compound & case & functional & remark & result \\
\hline
a-InGaZnO$_4$ cooled at a rate of 3 × 10¹² K/s & In atom (bonded to 5 O; 3.98 Å from the defect) at an O vacancy holding one H (charge -1; as H on metal; the missing O was bonded to 2 In, 1 Ga and 1 Zn; nearest metals In at 1.3 Å, In at 2.1 Å, Ga at 2.3 Å, Zn at 2.7 Å and Ga at 3.4 Å) & DFT (r2SCAN) & such values missed their lab check, which had only other elements; a learned potential made the glass; metals trap two of the electrons, and in HSE06 such forms are almost never as stable as charge +1 & quadrupole coupling C_Q of ¹¹⁵In 362 MHz; field-gradient asymmetry η 0.41 \\
amorphous mixed oxide of indium, gallium and zinc in the atomic proportions 4:2:3 & In atom (bonded to 4 O; to 5 O without the defect; 3.89 Å from the defect) at an O vacancy (charge +2; the missing O was bonded to 1 In, 1 Ga and 2 Zn; nearest metals Zn at 2.1 Å, In at 2.5 Å, Ga at 2.6 Å, Zn at 2.7 Å and Zn at 3.5 Å) & HSE06 on r2SCAN geometries & such values missed their lab check, which had only other elements; a learned potential made the glass; includes a lasting rearrangement of the glass & quadrupole coupling C_Q of ¹¹⁵In 275 MHz \\